{"compound": "amorphous InGaZnO4 of low density (5.24 g/cm³)", "system": "In atom (bonded to 5 O; 2.74 Å from the defect) at interstitial H (charge +1; as a hydroxyl; nearest metals Zn at 2.5 Å, In at 2.7 Å, Ga at 3.2 Å, Ga at 3.4 Å and Zn at 3.5 Å)", "method": "DFT (r2SCAN)", "remark": "not checked against measurements; a learned potential made the glass; without the cell's charged background, about 0.2 eV higher per unit of positive charge; with the core hole its sign may differ", "In 1s BE shift (initial state only) vs. mean In BE of the defect-free film [eV]": 0.31, "initial-state contribution to the In 1s binding energy shift, referenced to the same atom with no defect present [eV]": 0.17}